[ωB97M-V//r²SCAN+rVV10] β-Si3N4(0001) with 6.0 NH2 and 6.0 NH per nm², etch step (*N)2(*NH)SiF + HF(g) + HF(g) → (*N)(*NH)SiF2 + *NH + HF(g) (HF breaking the Si-N back bond (to *N), with a second HF as the proton's relay), 1.50 nm² cell (remark: not checked against measurements; a better way to the gas may need less): product desorption energy = 0.33 eV
[r²SCAN+rVV10] α-SiO₂ (cristobalite) (101) functionalized with 4.9 NH₂ groups per nm², etch step (*O)2SiF2 + HF(g) + HF(g) → (*O)SiF3 + *OH + HF(g) (HF breaking the Si-O back bond, with a second HF as the proton's relay; once the site has reacted with 1 HF), cell area 1.63 nm² (remark: not checked against measurements; a better way to the gas may need less; the surface is metastable, as it has a lower form): desorption energy of the gas-phase product = 0.55 eV